When TiO2(B) [C2/m] is calculated with DFT-PBEsol, the minimum nearest-neighbour distance is 1.766 Å.
When hafnium zirconium titanium nitride (Hf3Zr2TiN6) [No. 12] is calculated with DFT-PBEsol, the minimum nearest-neighbour distance is 2.191 Å.
We ran DFT-PBEsol on cesium silver sulfide (CsAg3S2) [No. 12] and found that its minimum nearest-neighbour distance is 2.431 Å.
When hafnium titanium oxide (HfTiO4) [No. 7] is calculated with DFT-PBE, the minimum nearest-neighbour distance is 1.841 Å.
When a (110)-oriented chalcopyrite CuGaS2 surface [No. 122] (7.5 Å thick layer) is calculated with DFT-r2SCAN (remark: doubtful), the minimum nearest-neighbour distance is 2.169 Å.
When TaNbAsP [No. 7] is calculated with DFT-r2SCAN, the minimum nearest-neighbour distance is 2.553 Å.
When Si2GeN4 [No. 11] is calculated with DFT-PBE, the minimum nearest-neighbour distance is 1.745 Å.
When Bi4S3Te3 [No. 8] is calculated with DFT-PBEsol, the minimum nearest-neighbour distance is 2.750 Å.
When Bi3SbS2Te4 [No. 8] is calculated with DFT (LDA), the minimum nearest-neighbour distance is 2.577 Å.
We ran DFT-r2SCAN on Cd5HgS6 [Cm] and found that its minimum nearest-neighbour distance is 2.546 Å.